r2SCAN on HSE06 geometries gives Ni$_{Ti}$ in tetragonal SrTiO$_{3}$ (charge -1, spin 1/2, about C1 symmetry, nucleus: Ti with 6 O at 1.89 to 2.04 Å, 3.89 Å from the atom with the most spin) (remark: hardly checked against measurements for such a metal; some of the distortion may be the host's own; in a test radical the isotropic part was over 25% off the all-electron value) an A$_{iso}$(⁴⁷Ti) of -1.21 MHz and an A$_{dip}$(⁴⁷Ti) (A∥ = A$_{iso}$ + 2A_dip) of 0.16 MHz.
HSE gives Cr$_{Ti}$ in rutile (TiO$_{2}$) (charge +1, spin 1/2, about C1 symmetry, nucleus: Ti with 6 O at 1.92 to 2.00 Å, 2.96 Å from the atom with the most spin) (remark: hardly checked against measurements for such a metal) an A$_{iso}$(⁴⁷Ti) of -7.21 MHz and an A$_{dip}$(⁴⁷Ti) (A∥ = A$_{iso}$ + 2A_dip) of -0.59 MHz.
DD-PBE0 on HSE06 geometries gives Ti on Ga's site in β-Ga2O3 [C2/m] (charge 0, spin 1/2, on the Ga site with 6 O at a mean 2.00 Å, about Cs symmetry, nucleus: Ti with 6 O at 1.96 to 2.14 Å, part of the defect and with the most spin) (remark: transition-metal guests' couplings missed their lab check; much of the isotropic part may be the PAW potential's error; the orbital term is left out, and may be large) an A$_{iso}$(⁴⁷Ti) of 40.3 MHz.
HSE predicts that Si$_{Hf}$-Ti$_{Hf}$ in monoclinic HfO$_{2}$ [P2$_{1}$/c] (charge -1, spin 1/2, about C1 symmetry, nucleus: Ti with 7 O at 2.01 to 2.33 Å and 1 Si at 2.83 Å, part of the defect and with the most spin) (remark: transition-metal guests' couplings missed their lab check; much of the isotropic part may be the PAW potential's error; the orbital term is left out, and may be large) has an A$_{iso}$(⁴⁷Ti) of 45.2 MHz.